MgAg2GeSe4 (space group I-42m) by LDA (remark: doubtful: it includes the strain energy of another functional's geometry) → formation energy -0.37 eV per atom
InAl2P2Sb (space group I-4m2) by PBEsol → formation energy -0.25 eV per atom